Computed values

We ran optB86b-vdW on a (100) thin film of intermetallic Ti2In5 (roughly 10 Å in thickness, outermost In sites occupied by Cd) (remark: doubtful) and found that its average DOS within approximately ±0.2 eV of the Fermi level is 0.981 states/eV per atom.
When tetragonal Ba2CuSi2O7 [P-42_1m, no. 113] is calculated with r2SCAN-L, the net magnetization is 0.08 μ_B/atom.